Calculated properties

compound & symmetry & case & functional & EPC constant λ & mean free path of electrons at 300 K [nm] & experiment \\
\hline
monoclinic Al1 Au1 La1 & C2/m, no. 12 & - & r2SCAN & 0.362 & 5.736 & - \\
cubic Ir1 Mo1 Nb1 Ti1 & F$\bar{4}$3m, no. 216 & in the unit cell of TiTaNbIr & r2SCAN & 0.525 & 8.357 & - \\
cubic Nb1 V1 W1 Zr1 & F$\bar{4}$3m, no. 216 & - & r2SCAN & 1.397 & 1.646 & - \\
orthorhombic B1 Hf1 & Cmcm, no. 63 & - & PBEsol & 0.363 & 5.978 & - \\
cubic Al1 Rh2 Zn1 & Fm$\bar{3}$m, no. 225 & - & r2SCAN & 0.103 & 37.60 & - \\
orthorhombic Al2 In1 Sr1 Zn1 & Imm2, no. 44 & in the unit cell of SrZnInGa$_2$ & r2SCAN & 0.252 & 17.32 & - \\
C54 TiSi$_2$ & - & +2.4% uniaxial strain parallel to [001] & r2SCAN & 0.308 & 10.95 & - \\
orthorhombic Mo1 Nb1 Ta1 & Imma, no. 74 & - & r2SCAN & 0.315 & 9.455 & - \\
rock-salt TaC & - & [001], [110] shear strain component = +1.5% & PBEsol & 0.767 & 4.715 & unstrained TaC (Fm-3m): electron–phonon coupling constant 0.62 \\
cubic Mo1 Ru1 Ti1 V1 & F$\bar{4}$3m, no. 216 & in the unit cell of TiVMoCo & r2SCAN & 0.533 & 6.502 & - \\
WMo2 & Cmme & on the lattice of NbMo2 & PBEsol & 0.396 & 11.76 & - \\
face-centered cubic Al & - & [001], [110] shear strain component = +3.38% & r2SCAN & 0.377 & 27.04 & unstrained Al (Fm-3m): electron–phonon coupling constant 0.39 (empirical value) \\
TiHfNi & Fmmm & on the lattice of TiTaNi & r2SCAN & 0.477 & 2.625 & - \\
orthorhombic Co1 Ni3 Si8 & Cmmm, no. 65 & - & PBEsol & 0.194 & 24.76 & - \\
fcc Pd & - & +2.4% uniaxial strain parallel to [110] & r2SCAN & 0.404 & 7.395 & - \\
Ag2CuSn & Imm2 & - & r2SCAN & 0.375 & 12.82 & - \\